Simulation summary

We ran HSE06 with spin–orbit coupling on mobile electrons in monoclinic Ba2P7Br (#11) and found that its highest power factor over relaxation time (300 K) is 8.7 ×10¹⁰ W/(m K² s), its highest power factor over relaxation time (600 K) is 23 ×10¹⁰ W/(m K² s) and its highest power factor over relaxation time (900 K) is 32 ×10¹⁰ W/(m K² s).

We ran r²SCAN with spin–orbit coupling on mobile electrons in tetragonal ordered Mg0.4Cd0.6Te0.2S0.8 (#119) and found that its highest power factor over relaxation time (300 K) is 1.8 ×10¹⁰ W/(m K² s), its highest power factor over relaxation time (600 K) is 4.8 ×10¹⁰ W/(m K² s) and its highest power factor over relaxation time (900 K) is 8.6 ×10¹⁰ W/(m K² s).